Computed values

rSCAN run on SrNiHgGa2 (space group P4/mmm) (remark: doubtful: it includes the strain energy of another functional's geometry) finished: formation energy = -0.32 eV per atom
OFR2 run on CrSi (space group #221) finished: formation energy = 0.00 eV per atom; vs measured: CrSi (P213): formation enthalpy -15 kcal/mol (298 K)
GGA-PBEsol run on Ba2Ir3Pt (space group #15) finished: formation energy = -0.20 eV per atom
GGA-PBEsol run on Ca3SeO6 (space group #148) finished: formation energy = -2.28 eV per atom
rVV10 run on ScBi2Se4 (space group #166) finished: formation energy = -0.71 eV per atom
DFT-LDA run on MgHg4S4Se (space group #44) (remark: doubtful: it includes the strain energy of another functional's geometry) finished: formation energy = -0.47 eV per atom
AM05 run on PbSiP2 (space group #122) (remark: doubtful: it includes the strain energy of another functional's geometry) finished: formation energy = -0.02 eV per atom
SevenNet-0 (machine-learned potential) run on Y2ScIrIn3Sn2 (space group #38) (remark: doubtful: it relaxed to a cell whose proportions differ from the given one's by over 8%) finished: formation energy = -0.61 eV per atom
r²SCAN run on RbInAs (space group #12) finished: formation energy = -0.57 eV per atom
WC run on Sr2CuSb (space group #225) finished: formation energy = -0.55 eV per atom
DFT-LDA run on Sc2Hf2O7 (space group Fd-3m) (remark: doubtful: it includes the strain energy of another functional's geometry) finished: formation energy = -3.66 eV per atom
r²SCAN-L run on Ge4SnSTe4 (space group #166) (remark: doubtful: it includes the strain energy of another functional's geometry) finished: formation energy = -0.07 eV per atom
r²SCAN run on CoPtCu3Al3 (space group P4mm) finished: formation energy = -0.34 eV per atom
RPA@r²SCAN run on H5PCl2 (space group #44) (remark: doubtful: it includes the strain energy of another functional's geometry) finished: formation energy = -0.30 eV per atom
OFR2 run on BaSrLiRuO6 (space group #216) finished: formation energy = -2.02 eV per atom
DFT-LDA run on FeNi7B4 (space group #35) (remark: doubtful: it includes the strain energy of another functional's geometry) finished: formation energy = -0.37 eV per atom